DFT results

formula, system, functional, remark, result
amorphous Al2O3 film surface with an areal OH density of 7.2/nm², "reaction HCOOH → O2CH* + H* (by O-H scission), 1.11 nm² of surface per supercell", r2SCAN+rVV10, not checked against measurements; one patch of a glass that a learned potential made; the slab has a lower form, reaction energy to the adsorbed products relative to the separated reactants (annealed surface) -1.50 eV
Zr(CH3)Cp2 adsorbed on Si-terminated ZrSi2(021) (axes c < a < b), -, r2SCAN+rVV10//rev-vdW-DF2, the same calculation in rev-vdW-DF2 missed its lab check, "E_f [reference phases: Zr(s), CH4(g), H2(g)] 9.86 eV"
the aqueous cleavage of the Si-C bond of SiF3-CH3 (a cluster model of a low-k organosilicate) by F⁻, "3 further explicit waters, etchant at 1 mol/L, associative path", r2SCAN-D4/SMD//B3LYP-D4, this method missed its lab check; the change with temperature is unreliable, "log₁₀(k_TST/s⁻¹) per bond (80 °C, [etchant] = 1 M) -4.8"
diffusion of the Al vacancy along the Σ3 (111)[1-10] symmetric tilt grain boundary in CsCl-type IrAl, -, RPBE, not checked against measurements, "defect segregation energy, E_seg, from the IrAl bulk to the boundary (negative for attraction) 1.61 eV"